rhombohedral BGa2InP4 (R3m) by HISS → cell volume per atom 19.1 Å3/atom